Calculated properties

Compound, Symmetry, Method, Result
In2SnBi3, P2_1/m, r2SCAN+rVV10, unscreened plasma energy of free electrons 5.91 eV; least unscreened plasma energy over polarisations 5.21 eV; lowest plasmon 12.67 eV; plasmonic quality −ε1/ε2 at 633 nm 1.5; sunlight absorbed by an opaque piece 16 %; daylight through a 10 nm film 14 %
Zr4RhCd, P4/mmm, r2SCAN, unscreened plasma energy of free electrons 3.61 eV; least unscreened plasma energy over polarisations 2.59 eV; lowest plasmon 14.31 eV; sunlight absorbed by an opaque piece 41 %; daylight through a 10 nm film 18 %; width of hyperbolic range 0.00 eV
Fe2B7, Pbam, r2SCAN, unscreened plasma energy of free electrons 1.43 eV; least unscreened plasma energy over polarisations 1.00 eV; sunlight absorbed by an opaque piece 51 %; daylight through a 10 nm film 26 %; width of hyperbolic range 0.00 eV; mean interband ε2 from 800 to 2500 nm 28
NiAl, Pmmn, r2SCAN, unscreened plasma energy of free electrons 5.49 eV; least unscreened plasma energy over polarisations 5.15 eV; lowest plasmon 18.02 eV; sunlight absorbed by an opaque piece 42 %; daylight through a 10 nm film 35 %; width of hyperbolic range 0.00 eV